Calculated properties

With r2SCAN molecular dynamics, we obtain for the recoil ejection of MoBr2 from the surface of clean Mo(110) + 7.2 Br/nm² (MoBr2 incl. shared ligands, outward surface-normal recoil of 9.642 eV (one trajectory), 10 Mo-Mo and 4 Br-Mo surface bonds, Mo 2.08 Å below the top atom, 0.84 nm² cell, 0 K) a m(MoBr2) within the atomic spheres at t = 21.74 fs of 0.00 μB, a m(MoBr2) within the atomic spheres at t = 43.38 fs of 0.00 μB, a m(MoBr2) within the atomic spheres at t = 67.98 fs of 2.44 μB, a m(MoBr2) within the atomic spheres at t = 95.99 fs of 2.90 μB, a m(MoBr2) within the atomic spheres at t = 130.53 fs of 3.13 μB and a m(MoBr2) within the atomic spheres at t = 178.53 fs of 3.32 μB.